At the DFT-r2SCAN level, VFeAs₂ (P2₁/m) (wavelength: 633, thickness: 10) shows a yellowness b* of 3, a chroma C* of 3, a share of sunlight that a flat surface absorbs of 49 %, a transmittance of daylight through a film 10 nm thick of 26 %, a width of the hyperbolic range of photon energy of 0.00 eV and a contrast of the reflectance between polarisations at 633 nm of 5 points.
According to DFT-PBEsol, La<sub>2</sub>YIr (Pnma, orthorhombic) (wavelength: 633, thickness: 10) has a yellowness b* of 6, a chroma C* of 7, a share of sunlight that a flat surface absorbs of 37 %, a transmittance of daylight through a film 10 nm thick of 29 %, a width of the hyperbolic range of photon energy of 0.00 eV and a contrast of the reflectance between polarisations at 633 nm of 2 points.
At the DFT-r2SCAN level, NiAs-type palladium monotelluride shows a yellowness b* of 13, a ratio of the second-greatest to the greatest of the three principal plasma energies of 0.76 and a contrast of the reflectance between polarisations at 800 nm of 14 points.
According to DFT-r2SCAN, Y<sub>2</sub>Ge<sub>5</sub> (Pmmn, orthorhombic) (wavelength: 633, thickness: 10) has a yellowness b* of 7, a chroma C* of 7, a share of sunlight that a flat surface absorbs of 37 %, a transmittance of daylight through a film 10 nm thick of 29 %, a width of the hyperbolic range of photon energy of 0.00 eV and a contrast of the reflectance between polarisations at 633 nm of 23 points.
At the DFT-PBEsol level, LiLa<sub>3</sub>Se<sub>4</sub> (Pm-3m, cubic) (wavelength: 633, thickness: 10) shows a yellowness b* of -3, a chroma C* of 4, a share of sunlight that a flat surface absorbs of 66 %, a transmittance of daylight through a film 10 nm thick of 74 %, a width of the hyperbolic range of photon energy of 0.00 eV and a contrast of the reflectance between polarisations at 633 nm of 0 points.
According to DFT-PBEsol, CaGaGe (P63/mmc) (wavelength: 555, thickness: 200) has a yellowness b* of 1, a chroma C* of 1, a share of sunlight that a flat surface absorbs of 45 %, a transmittance of daylight through a film 200 nm thick of 0.00 %, a width of the hyperbolic range of photon energy of 0.00 eV and a contrast of the reflectance between polarisations at 555 nm of 9 points.
According to DFT-r2SCAN, titanium monophosphide (Fm-3m, cubic) (wavelength: 633, thickness: 10) has a yellowness b* of 3, a chroma C* of 5, a share of sunlight that a flat surface absorbs of 46 %, a transmittance of daylight through a film 10 nm thick of 32 %, a width of the hyperbolic range of photon energy of 0.00 eV and a contrast of the reflectance between polarisations at 633 nm of 0 points.
At the r2SCAN+rVV10 level, LiPdSn (P4/nmm, tetragonal) (wavelength: 633, thickness: 10) shows a yellowness b* of 9, a chroma C* of 9, a share of sunlight that a flat surface absorbs of 33 %, a transmittance of daylight through a film 10 nm thick of 33 %, a width of the hyperbolic range of photon energy of 0.00 eV and a contrast of the reflectance between polarisations at 633 nm of 1 points.
At the DFT-r2SCAN level, PrSbTe (P4/nmm, tetragonal) (wavelength: 633, thickness: 10) shows a yellowness b* of -12, a chroma C* of 14, a share of sunlight that a flat surface absorbs of 52 %, a transmittance of daylight through a film 10 nm thick of 54 %, a width of the hyperbolic range of photon energy of 0.36 eV and a contrast of the reflectance between polarisations at 633 nm of 0 points.
According to DFT-PBEsol, BaLa<sub>2</sub>O<sub>2</sub> (I4/mmm, tetragonal) (wavelength: 555, thickness: 200) has a yellowness b* of 18, a chroma C* of 19, a share of sunlight that a flat surface absorbs of 58 %, a transmittance of daylight through a film 200 nm thick of 0.00 %, a width of the hyperbolic range of photon energy of 0.00 eV and a contrast of the reflectance between polarisations at 555 nm of 0 points.
At the DFT-PBEsol level, Zr<sub>3</sub>O (R-3c, rhombohedral) (wavelength: 555, thickness: 200) shows a yellowness b* of 4, a chroma C* of 4, a share of sunlight that a flat surface absorbs of 42 %, a transmittance of daylight through a film 200 nm thick of 0.00 %, a width of the hyperbolic range of photon energy of 0.00 eV and a contrast of the reflectance between polarisations at 555 nm of 1 points.
At the DFT-r2SCAN level, IrAl<sub>3</sub> (P6<sub>3</sub>/mmc, hexagonal) (wavelength: 633, thickness: 10) shows a yellowness b* of 0.0, a chroma C* of 0.0, a share of sunlight that a flat surface absorbs of 62 %, a transmittance of daylight through a film 10 nm thick of 37 %, a width of the hyperbolic range of photon energy of 0.00 eV and a contrast of the reflectance between polarisations at 633 nm of 4 points.
According to DFT-PBEsol, Ta<sub>2</sub>Cr<sub>2</sub>C<sub>3</sub> (C2/m, monoclinic) (wavelength: 555, thickness: 200) has a yellowness b* of 2, a chroma C* of 4, a share of sunlight that a flat surface absorbs of 42 %, a transmittance of daylight through a film 200 nm thick of 0.00 %, a width of the hyperbolic range of photon energy of 0.00 eV and a contrast of the reflectance between polarisations at 555 nm of 8 points.
According to DFT-PBEsol, Ac<sub>5</sub>GeTe<sub>4</sub> (I4/m, tetragonal) (wavelength: 555, thickness: 200) has a yellowness b* of -5, a chroma C* of 5, a share of sunlight that a flat surface absorbs of 61 %, a transmittance of daylight through a film 200 nm thick of 1 %, a width of the hyperbolic range of photon energy of 0.00 eV and a contrast of the reflectance between polarisations at 555 nm of 1 points.
At the r2SCAN+rVV10 level, Er6Ga2Al (Pnma) (wavelength: 633, thickness: 10) shows a yellowness b* of 5, a chroma C* of 5, a share of sunlight that a flat surface absorbs of 43 %, a transmittance of daylight through a film 10 nm thick of 25 %, a width of the hyperbolic range of photon energy of 0.00 eV and a contrast of the reflectance between polarisations at 633 nm of 8 points.
According to DFT-PBEsol, Zr<sub>5</sub>AlSn<sub>2</sub> (I4/mcm, tetragonal) (wavelength: 633, thickness: 10) has a yellowness b* of 1, a chroma C* of 1, a share of sunlight that a flat surface absorbs of 46 %, a transmittance of daylight through a film 10 nm thick of 27 %, a width of the hyperbolic range of photon energy of 0.00 eV and a contrast of the reflectance between polarisations at 633 nm of 5 points.
At the DFT-PBEsol level, SrZr<sub>4</sub>Te<sub>8</sub> (C2/m, monoclinic) (wavelength: 555, thickness: 200) shows a yellowness b* of -4, a chroma C* of 5, a share of sunlight that a flat surface absorbs of 63 %, a transmittance of daylight through a film 200 nm thick of 3 %, a width of the hyperbolic range of photon energy of 0.25 eV and a contrast of the reflectance between polarisations at 555 nm of 9 points.
At the DFT-r2SCAN level, ScNi<sub>4</sub>P<sub>3</sub> (Pnma, orthorhombic) (wavelength: 633, thickness: 10) shows a yellowness b* of 4, a chroma C* of 4, a share of sunlight that a flat surface absorbs of 45 %, a transmittance of daylight through a film 10 nm thick of 28 %, a width of the hyperbolic range of photon energy of 0.00 eV and a contrast of the reflectance between polarisations at 633 nm of 14 points.
At the DFT-PBEsol level, Hf<sub>5</sub>Al<sub>2</sub>C<sub>3</sub> (R-3m, rhombohedral) (wavelength: 633, thickness: 10) shows a yellowness b* of -4, a chroma C* of 4, a share of sunlight that a flat surface absorbs of 49 %, a transmittance of daylight through a film 10 nm thick of 32 %, a width of the hyperbolic range of photon energy of 0.00 eV and a contrast of the reflectance between polarisations at 633 nm of 11 points.
According to DFT-PBEsol, CaLaGe<sub>3</sub> (Fmmm, orthorhombic) (wavelength: 555, thickness: 200) has a yellowness b* of -2, a chroma C* of 2, a share of sunlight that a flat surface absorbs of 51 %, a transmittance of daylight through a film 200 nm thick of 0.00 %, a width of the hyperbolic range of photon energy of 0.00 eV and a contrast of the reflectance between polarisations at 555 nm of 11 points.
According to DFT-PBEsol, NdCo₂Ge₂ (I4/mmm) (wavelength: 633, thickness: 10) has a yellowness b* of -1, a chroma C* of 6, a share of sunlight that a flat surface absorbs of 47 %, a transmittance of daylight through a film 10 nm thick of 37 %, a width of the hyperbolic range of photon energy of 0.00 eV and a contrast of the reflectance between polarisations at 633 nm of 17 points.
At the DFT-PBEsol level, B19 WIr (wavelength: 555, thickness: 200) shows a yellowness b* of -4, a chroma C* of 4, a share of sunlight that a flat surface absorbs of 41 %, a transmittance of daylight through a film 200 nm thick of 0.00 %, a width of the hyperbolic range of photon energy of 0.00 eV and a contrast of the reflectance between polarisations at 555 nm of 11 points.
At the DFT-r2SCAN level, TbMnSi (P4/nmm) (wavelength: 633, thickness: 10) shows a yellowness b* of 4, a chroma C* of 4, a share of sunlight that a flat surface absorbs of 51 %, a transmittance of daylight through a film 10 nm thick of 26 %, a width of the hyperbolic range of photon energy of 0.00 eV and a contrast of the reflectance between polarisations at 633 nm of 6 points.
At the DFT-r2SCAN level, V<sub>5</sub>SiB<sub>2</sub> (I4/mcm, tetragonal) (wavelength: 430, thickness: 10) shows a yellowness b* of 1, a chroma C* of 3, a share of sunlight that a flat surface absorbs of 44 %, a transmittance of daylight through a film 10 nm thick of 22 %, a width of the hyperbolic range of photon energy of 0.00 eV and a contrast of the reflectance between polarisations at 430 nm of 4 points.
According to DFT-PBEsol, Ho5Tl2Sb2 (Cmce) (wavelength: 633, thickness: 10) has a yellowness b* of 0.0, a chroma C* of 0.0, a share of sunlight that a flat surface absorbs of 51 %, a transmittance of daylight through a film 10 nm thick of 33 %, a width of the hyperbolic range of photon energy of 0.00 eV and a contrast of the reflectance between polarisations at 633 nm of 7 points.
At the DFT-PBEsol level, Ti<sub>3</sub>GaC<sub>4</sub> (Pm-3m, cubic) (wavelength: 532, thickness: 10) shows a yellowness b* of 1, a chroma C* of 3, a share of sunlight that a flat surface absorbs of 41 %, a transmittance of daylight through a film 10 nm thick of 17 %, a width of the hyperbolic range of photon energy of 0.00 eV and a contrast of the reflectance between polarisations at 532 nm of 0 points.
At the DFT-PBEsol level, Y<sub>2</sub>Te (I4/mmm, tetragonal) (wavelength: 633, thickness: 10) shows a yellowness b* of 14.1, a chroma C* of 14, a share of sunlight that a flat surface absorbs of 45 %, a transmittance of daylight through a film 10 nm thick of 36 %, a width of the hyperbolic range of photon energy of 0.00 eV and a contrast of the reflectance between polarisations at 633 nm of 1 points.
According to DFT-PBEsol, Sc<sub>5</sub>MgIn<sub>3</sub> (P6<sub>3</sub>/mcm, hexagonal) (wavelength: 633, thickness: 10) has a yellowness b* of -1, a chroma C* of 1, a share of sunlight that a flat surface absorbs of 46 %, a transmittance of daylight through a film 10 nm thick of 30 %, a width of the hyperbolic range of photon energy of 0.00 eV and a contrast of the reflectance between polarisations at 633 nm of 1 points.
According to DFT-r2SCAN, LaGeBi (Cmcm) (wavelength: 633, thickness: 10) has a yellowness b* of 1, a chroma C* of 3, a share of sunlight that a flat surface absorbs of 42 %, a transmittance of daylight through a film 10 nm thick of 31 %, a width of the hyperbolic range of photon energy of 0.27 eV and a contrast of the reflectance between polarisations at 633 nm of 11 points.
At the DFT-PBEsol level, orthorhombic nickel monosilicide (Pnma, orthorhombic) (wavelength: 555, thickness: 10) shows a yellowness b* of 6, a chroma C* of 6, a share of sunlight that a flat surface absorbs of 46 %, a transmittance of daylight through a film 10 nm thick of 21.4 %, a width of the hyperbolic range of photon energy of 0.00 eV and a contrast of the reflectance between polarisations at 555 nm of 3 points.
According to DFT-PBEsol, Nb<sub>3</sub>Cr<sub>3</sub>N (Fd-3m, cubic) (wavelength: 633, thickness: 10) has a yellowness b* of 3, a chroma C* of 3, a share of sunlight that a flat surface absorbs of 36 %, a transmittance of daylight through a film 10 nm thick of 12 %, a width of the hyperbolic range of photon energy of 0.00 eV and a contrast of the reflectance between polarisations at 633 nm of 0 points.
According to DFT-PBEsol, Mg<sub>3</sub>PtAl<sub>3</sub>Ge<sub>2</sub> (P-62m, hexagonal) (wavelength: 532, thickness: 10) has a yellowness b* of -4, a chroma C* of 7, a share of sunlight that a flat surface absorbs of 40 %, a transmittance of daylight through a film 10 nm thick of 13 %, a width of the hyperbolic range of photon energy of 0.00 eV and a contrast of the reflectance between polarisations at 532 nm of 15 points.